Calculated properties

1. MoMn intermetallic [Cmmm, #65], (100) facet, 6.2 Å thick layer: PBE surface formation energy 2.52 J/m2